DFT results

We ran PET-OMat-S (machine-learned potential) on the (11-20) surface of PbGeCSi (R3m) (3.8 Å film) and found that its surface energy per unit area is 0.7 J m⁻².